formula & space group & case & functional & remark & result \\
\hline
Mg$_2$ScZn(110) slab & P4mm & 8.9 Å film & DFT (LDA) & doubtful & N(E) within ~0.2 eV of E$_F$ 0.848 states/eV per atom \\
AgMgY$_2$(110) slab & P4/mmm & 13.0 Å film & DFT (LDA) & doubtful: it includes the strain energy of another functional's geometry & surface energy per unit area 1.12 J m-2 \\
CoHfNbSi$_2$ & C2/m & point defect $\mathrm{Ga_{Si}}$ (next to 3 Co, 4 Hf, 1 Nb and 1 Si), 1 in 12 & DFT-PBEsol & - & substitutional energy 1.24 eV \\
Ba$_5$O$_4$(101) slab & I4/m & 9.3 Å film & HLE17 & - & ionisation energy 2.47 eV \\
IrRh$_2$Ti$_3$ & P4/mmm & - & DFT-PBEsol & - & N(E) within ~0.2 eV of E$_F$ 1.147 states/eV per atom; isotropic shear modulus μ (Hill approximation) 67.01 GPa; modulus of elasticity (Hill average) 182.7 GPa; C$_{11}$ 344.3 GPa; C$_{12}$ 145.4 GPa; C$_{13}$ 177.9 GPa \\
ordered Al$_{1.5}$In$_{0.5}$O$_3$ & C2/m & - & DFT-HSE06 & - & average volume per atom 9.8 Å3/atom \\
Ba$_2$S$_8$Sn$_3$ & C2/m & point defect $\mathrm{As_{S}}$ (site 2 of 3), 1 in 16 & DFT-r2SCAN & - & unit cell dimension a 15.18 Å; length of lattice vector b 7.729 Å; length of lattice vector c 6.600 Å; average nearest-neighbor distance at the 2-coordinate dopant site 2.653 Å; relative variation of the volume per atom 1.147 % \\
Mg3InAlO6 & R3m & neutral Mg interstitial, 33-atom cell & DFT-HSE06 & - & calculated largest energy gap near the Fermi level 1.645 eV; calculated energy of the lowest unoccupied state relative to the highest occupied state 1.073 eV \\